First-principles data

* MgNa2Si5O12 pyroxene, Al-for-Mg substitution, in the growth environment that most promotes this defect: r2SCAN with HSE06 band edges (remark: further charges may be stable) formation energy with Fermi level at valence band top (charge +1) -3.15 eV, formation energy with Fermi level at valence band top (charge -1) 10.56 eV
* yttrium iron silicide YFe4Si2 (Pnnm), neutral vacancy on the Fe sublattice, 4g position, fractional coordinates 0.44, 0.15, 0, Fe-rich chemical potential: r2SCAN formation energy 1.61 eV